{"compound": "ZrTi2S2Se4", "space_group": "C2/m", "method": "HSE", "theoretical smallest direct gap [eV]": 0.752}